Formula	Case	Theory	Formation energy with Fermi level at valence band top (charge +1) [eV]	Formation energy with Fermi level at valence band top (charge 0) [eV]	Formation energy with Fermi level at valence band top (charge -1) [eV]
benitoite-type KMgP3O9	magnesium antisite on the potassium site, in the growth that favours it most	r²SCAN with HSE06 band edges	-1.35	4.38	10.73
hexagonal CsCdBr3	oxygen-on-bromine substitution, in the growth that favours it most	r²SCAN+rVV10 with HSE06 band edges	0.56	2.03	3.95